Q: What does r2SCAN give for In3ZrSn3O12 [R3]?
A: The density is 6.89 g/cm³, the cohesive energy is 5.00 eV/atom and the states at Fermi level is 0.09 per eV per atom.

Task: estimate the r2SCAN result for Bi2 Mg4 O9 [R-3c].
Answer: density 5.88 g/cm³ and cohesive energy 4.31 eV/atom